Calculated properties

Q: What does transition-state theory on r2SCAN+rVV10 give for (benzene)(1,3-cyclohexadiene)ruthenium adsorbed on a full inhibitor layer of bis(dimethylamino)dimethylsilane (bound by SiMe2(NMe2)2 + H* → SiC4H12N* + C2H7N; 2.1 per nm²) on amorphous SiO2 with 4.1 OH/nm² (1.45 nm² surface unit cell) (remark: not checked against measurements; one patch of a glass that a learned potential made; the slab has a lower form; with estimated vibrations)?
A: The Arrhenius activation energy of molecular desorption (250 °C) is 0.65 eV, the log10 of the prefactor of molecular desorption in s⁻¹ (250 °C) is 17.9, the log10 of the rate constant of molecular desorption in s⁻¹ (150 °C) is 10.1, the log10 of the rate constant of molecular desorption in s⁻¹ (250 °C) is 11.6 and the log10 of the rate constant of molecular desorption in s⁻¹ (350 °C) is 12.6.